At the r2SCAN, for the best-conducting or the mean polarisation level, Th5CSb3 in No. 193 (remark: above a zero of ε1 at 1.91 eV that is too damped to count) shows an energy ħω_pl of the lowest plasma resonance (highest-conductivity or mean polarisation) of 15.46 eV.
At the r2SCAN, for the best-conducting or the mean polarisation level, Ca2AlTiO5 in Ima2 shows an energy ħω_pl of the lowest plasma resonance (highest-conductivity or mean polarisation) of 1.36 eV.
According to r2SCAN, for the best-conducting or the mean polarisation, Ti5Si3N in No. 193 (remark: above a zero of ε1 at 0.59 eV that is too damped to count) has an energy ħω_pl of the lowest plasma resonance (highest-conductivity or mean polarisation) of 17.11 eV.
At the r2SCAN, for the best-conducting or the mean polarisation level, Ba2Nb5O9 in No. 123 (remark: above a zero of ε1 at 0.91 eV that is too damped to count) shows an energy ħω_pl of the lowest plasma resonance (highest-conductivity or mean polarisation) of 13.37 eV.
According to PBEsol, for the best-conducting or the mean polarisation, ordered SiTe0.5Se0.5 in No. 6 (wavelength: 633, thickness: 10) (remark: above a zero of ε1 at 0.20 eV that is too damped to count) has an energy ħω_pl of the lowest plasma resonance (highest-conductivity or mean polarisation) of 17.12 eV.
According to r2SCAN+rVV10, for the best-conducting or the mean polarisation, CuIn2Se4 in I-4 has an energy ħω_pl of the lowest plasma resonance (highest-conductivity or mean polarisation) of 1.24 eV.
At the r2SCAN+rVV10, for the best-conducting or the mean polarisation level, Hf2Ni3 in No. 139 (remark: above a zero of ε1 at 1.62 eV that is too damped to count) shows an energy ħω_pl of the lowest plasma resonance (highest-conductivity or mean polarisation) of 12.56 eV.
According to r2SCAN+rVV10, for the best-conducting or the mean polarisation, Fe7Co in No. 229 (remark: above a zero of ε1 at 2.06 eV that is too damped to count) has an energy ħω_pl of the lowest plasma resonance (highest-conductivity or mean polarisation) of 7.10 eV.